Calculations on SiSeO [I212121] with rSCAN (remark: doubtful: it includes the strain energy of another functional's geometry) yield a ΔH<sub>mix</sub> relative to SiO<sub>2</sub> (I-42d) and SiSe<sub>2</sub> (I-42d) of 147.7 meV atom⁻¹.